Computed values

We ran r2SCAN+rVV10 on monoclinic (P21/c) ZrO2 with Gd on 6.25% of the cation sites and compensating vacancies on 1.56% of the O sites (clamped to the polar phase's (001) plane at +1% biaxial strain, in its own lowest orientation, one quasi-random Zr30Gd2O63 cell) and found that its mean atomic charge of Gd from Bader analysis is 2.20 e, its mean atomic charge of Zr from Bader analysis is 2.68 e and its mean atomic charge of O from Bader analysis is -1.34 e.